* PtP2O7 (space group P21/c): r2SCAN elastic stiffness constant C46 -22.3 GPa
* MgIn₁₅Bi₄ (space group P4/mmm): r2SCAN+rVV10 unscreened Drude plasma frequency ħω_p 6.11 eV, smallest principal Drude plasma energy ħω_p 4.49 eV, energy of the lowest-lying plasmon 11.34 eV, −ε_1/ε_2 at 633 nm 1.3, percentage of solar radiation absorbed by an opaque slab 17 %, luminous transmittance T_lum for a 10 nm thin film 14 %